Computed values

VRh2Ga (P4/mmm), neutral V-on-Ga antisite, 32-atom cell; r²SCAN; electronic DOS in a window of about ±0.4 eV centered on the Fermi energy: 0.671 states/eV per atom
ordered ZrS$_{1.75}$Se$_{0.25}$ (No. 8); r²SCAN+D3(BJ); formation enthalpy: -1.84 eV atom⁻¹
TaAu$_5$ (No. 189); PET-OMAD-S (machine-learned potential); lowest Γ-point phonon frequency excluding acoustic modes (imaginary reported as negative): 60.93 1/cm
Ti$_4$W$_4$C$_5$ (No. 160), Ti-site Hf (3-fold site), 1 in every 8 substituted; GGA-PBEsol; substitutional energy: 0.23 eV